## BaSrMgMoO6 (space group F-43m)
AM05 results
remark: doubtful: it includes the strain energy of another functional's geometry
mixing energy relative to Ba2MgMoO6 and Sr2MgMoO6 in the Fm-3m structure: 5.061 meV/atom